DFT results

10H-carborundum [#156], (10-11) surface / r2SCAN+rVV10 (remark: may be polar) / surface energy: 3.6 J/m² [lab value: SiC (hexagonal, P63mc): mean surface energy = 3 J/m²]
monoclinic K2GeTe4 [#14], (2 1 0) surface / r2SCAN+rVV10 / surface energy: 0.2 J/m²
HoIn15Sb16 [Cm], no spin / r2SCAN+rVV10 / formation energy: -0.2 eV per atom
Mn3Pd7 [C2/m], (510) surface / r2SCAN meta-GGA / adsorption energy of H by r2SCAN: -0.53 eV / adsorption energy of O by r2SCAN: 0.04 eV / adsorption energy of H less that of O by r2SCAN: -0.57 eV
arsenopyrite-type FeSbS / r2SCAN+rVV10 / shear modulus: 108 GPa / Young's modulus: 255 GPa
monoclinic Pb3TeO6 [#12] / vdW-DF-cx / volume: 16 Å³ per atom
hexagonal BaPt [#194] / r2SCAN meta-GGA / shear modulus: 19 GPa / Young's modulus: 51 GPa
orthorhombic Ag2SiSeS2 [#36] / r2SCAN+rVV10 / net magnetic moment: 0.0 μB per atom
tetragonal TlLaZrO4 [#129] / r2SCAN+rVV10 / formation energy: -3.1 eV per atom
Heusler LiAg2In / r2SCAN meta-GGA / shear modulus: 20 GPa / Young's modulus: 54 GPa
orthorhombic TaGe [#62], (1 0 1) surface / r2SCAN meta-GGA / surface energy: 1.3 J/m²
tetragonal LaSnO [#129], (1 0 2) surface / GGA-PBEsol / surface energy: 0.8 J/m²